compound & space group & functional & remark & formation energy [eV per atom] \\
\hline
SnTaS₃Se & P3m1 & r2SCAN+D3(BJ) & - & -0.67 \\
beta-AlAgO₂ & - & DFT-LDA & doubtful: it includes the strain energy of another functional's geometry & -2.13 \\
PbSb₂S₄ & R-3m & rVV10 & - & -0.45 \\
TiZrHfTe₆ & P3m1 & optPBE-vdW & - & -0.82 \\
AuPtLa₂ & Amm2 & HSE06 hybrid DFT & doubtful: it includes the strain energy of another functional's geometry & -1.05 \\
Au₂Zr₈InMg & I4/mmm & MACE-MPA-0 (machine-learned potential) & - & -0.28 \\
Au₇Pd & Fm-3m & PET-OMAD-S (machine-learned potential) & - & -0.04 \\
AlYSi₂ & P-3m1 & DFT (PBEsol) & - & -0.50 \\
GaCaP & P4/nmm & HSE06 hybrid DFT & - & -0.76 \\
PbBaC₄N₄S₄ & C2 & optB88-vdW & doubtful: it includes the strain energy of another functional's geometry & -0.34 \\
TaAu₃SeTe₃ & R3m & DFT (PBEsol) & - & -0.21 \\
SnInNb & Cmcm & PET-OMAD-S (machine-learned potential) & - & -0.03 \\
TiNb3C2P2 & P3m1 & r2SCAN+SOC & doubtful: it includes the strain energy of another functional's geometry & -1.01 \\
VHfCN & Pmn2₁ & r2SCAN meta-GGA & - & -0.88 \\
InHf₃N & Pm-3m & r2SCAN+rVV10 & - & -0.84 \\
Al₂Ni & P-62m & r2SCAN meta-GGA & - & -0.45 \\
SrBaS₂O₆ & R-3 & DFT-LDA & - & -2.55 \\
Zn₄Y₃LaCa₄ & Cm & vdW-DF3-opt2 & doubtful: it includes the strain energy of another functional's geometry & -0.20 \\
Ga₆ZnIn & P4/mmm & BLYP & doubtful: it includes the strain energy of another functional's geometry & 0.17 \\
Ga₂Rh₃Mo & P4/mmm & MS2 & doubtful: it includes the strain energy of another functional's geometry & -0.55 \\
Al₅PAs₄ & I-4m2 & r2SCAN+D3(BJ) & - & -0.63 \\
Hf₃S₄Se₂ & P3m1 & DFT-LDA & doubtful: it includes the strain energy of another functional's geometry & -1.57 \\
Sr2PtZn & P4/mmm & DFT (PBEsol) & - & -0.40 \\
Co₃HfB & Pm-3m & AM05 & - & -0.50 \\
Sn₂AgAu₂ & P3m1 & LAK & doubtful: it includes the strain energy of another functional's geometry & 0.07 \\
RhTi₆Te₂ & P-62m & HSE06 hybrid DFT & doubtful: it includes the strain energy of another functional's geometry & -0.59 \\
BaCuGaSn2 & I4mm & r2SCAN meta-GGA & - & -0.45 \\
Pt₃S₄Se₂ & C2/m & rev-vdW-DF2 & - & -0.47 \\
Sr₂AsCl & R-3m & BEEF-vdW & - & -1.78 \\
AlCrH₆ & R-3 & r2SCAN meta-GGA & - & 0.03 \\
SnCs₂Cl₃Br & I4mm & r2SCAN+D3(BJ) & doubtful: it includes the strain energy of another functional's geometry & -1.83 \\
CuPdScGe₂ & I-4m2 & DFT-LDA & - & -0.58 \\